Compound	Case	Functional	Remark	Quadrupole coupling C_Q of ⁷¹Ga [MHz]
InGaZnO$_4$ (amorphous, low density, 4.75 g/cm³)	Ga atom (bonded to 4 O at 1.83 to 1.87 Å) (the lower in coupling of 2 such), pristine, quenched model 6	HSE06 on r2SCAN geometries	such values missed their lab check; a learned potential made the glass	10.1